Simulation summary

| Crystal | Symmetry | System | Method | Result | measured |
|---|---|---|---|---|---|
| Ga$_{3}$Al$_{2}$AsSb$_{4}$ | #8 | - | SevenNet-0 (machine-learned potential) | B$_{0}$ 46 GPa | - |
| InGaPAs(11$\bar{2}$0) surface | #156 | d$_{slab}$ = 6.2 Å | PET-OMAD-S+D3(BJ) (machine-learned potential) | E$_{surf}$ 0.89 J m⁻² | - |
| titanium mononitride (TiN) | - | (110) facet, d$_{slab}$ = 6.0 Å | DFT (PBEsol) | work function Φ 3.34 eV | TiN (Fm-3m): work function 4.5 eV |
| BiSb5Se2Te7 | Cm | sheet, 1 layer | r²SCAN+rVV10 | theoretical bandgap energy 0.81 eV | - |